Calculated properties

PtCuAl$_{6}$ [P4/mmm], point defect Ga$_{\mathrm{Al}}$ (site 1 of 3), on 1 of 24 sublattice sites
functional: r²SCAN
density of states within about 0.4 eV of the Fermi level: 0.336 states/eV per atom

Y$_{8}$GeP$_{3}$Te$_{4}$ [R$\bar{3}$m]
functional: LDA
density of states within about 0.4 eV of the Fermi level: 0.328 states/eV per atom

MgY2Pd3Al4 [P-4m2]
functional: r²SCAN
density of states within about 0.4 eV of the Fermi level: 0.556 states/eV per atom

corundum V$_{2}$O$_{3}$ [R$\bar{3}$c], point defect Co$_{\mathrm{V}}$, on 1 of 16 sublattice sites
functional: r²SCAN
density of states within about 0.4 eV of the Fermi level: 0.494 states/eV per atom
spin polarisation near the Fermi level: 89.12 %
net spin moment of the cell: 30 μB
largest spin moment on one atom: 1.662 μB

Sr$_{2}$AuGa$_{4}$Ge$_{3}$ [P$\bar{4}$m2], point defect Ag$_{\mathrm{Au}}$, on 1 of 4 sublattice sites
functional: r²SCAN+SOC
density of states within about 0.4 eV of the Fermi level: 0.293 states/eV per atom

Pt$_{3}$ZnSb$_{2}$ [Cmcm]
functional: vdW-DF2
density of states within about 0.4 eV of the Fermi level: 0.471 states/eV per atom

Hf2ZrNi [P4/mmm], Au substituting for Ni, 1 in 8
functional: AM05
density of states within about 0.4 eV of the Fermi level: 0.963 states/eV per atom

Co$_{7}$Al$_{11}$Ge [P$\bar{1}$], large pair separation
functional: vdW-DF2
density of states within about 0.4 eV of the Fermi level: 0.496 states/eV per atom